Compound & System & Theory & Minimum bond length from adsorbed-species oxygen to surface molybdenum [Å] & Adsorbate C–H bond length [Å] & C–C bond distance in the adsorbate [Å] & Adsorbate C–O bond length [Å] \\
\hline
CH3CH2O adsorbed on Mo(110) precovered with 1.1 PhMe per nm² & A = 1.75 nm² & rev-vdW-DF2 & 2.14 & 1.10 & 1.51 & 1.45 \\